| crystal | system | method | remark | r(Rh···C) of the scissile bond in the transition structure [Å] | C-H separation at the saddle point for the nascent bond [Å] | rigid-slab imaginary frequency at the first-order saddle point, given as a positive number [cm-1] | Bader charge on the adsorbate in the transition state (net) [e] | ZPE(TS) − ZPE(reactant state) [eV] |
|---|---|---|---|---|---|---|---|---|
| reaction Rh(CH2CHCHCH2)(Cp)* + H* → Rh(CH2CHCHCH2)* + CpH* on Rh(211) precovered with 11.2 H per nm² | lateral cell area: 1.78 nm² | rev-vdW-DF2 | the barrier may be too low, as DFT didn't follow the whole path; DFT didn't follow the whole path | 2.25 | 1.42 | 765 | 0.05 | -0.03 |